Simulation summary

baddeleyite (zirconia), Zr-site Ir ($\mathrm{Ir_{Zr}}$); r2SCAN (remark: the spin is unsure); local magnetic moment on the Ir atom in charge state +2, within its PAW sphere 1.57 Bohr magnetons; local magnetic moment on the Ir atom in charge state 0, within its PAW sphere 0.72 Bohr magnetons